{"compound": "BaGaSbF", "space_group": "P4/nmm, no. 129", "system": "(100) facet, slab thickness = 9.6 Å", "method": "r²SCAN+D3(BJ)-ATM+SOC", "CBM depth below vacuum [eV]": 3.07}
{"compound": "Mg2Ir5CoB2", "space_group": "P4/mbm", "system": "neutral H interstitial, 40-atom cell", "method": "DFT-PBEsol", "density of states N(E) averaged over approximately EF ± 0.4 eV [states/eV per atom]": 0.536, "spin polarization near EF [%]": -28.83, "total spin magnetic moment of the cell [Bohr magnetons]": 9.674, "maximum site-projected spin moment [Bohr magnetons]": 1.853}
{"compound": "LaBrI2", "space_group": "P21/m, no. 11", "system": "(001) facet, slab thickness = 15.0 Å", "method": "DFT-HSE06", "CBM depth below vacuum [eV]": 3.47}
{"compound": "Hf3Ta2NbC6", "space_group": "P-3m1, no. 164", "system": "hafnium-site lead (site 2 of 2), substitution level 1/9", "method": "DFT-HSE06", "substitution energy [eV]": 8.85}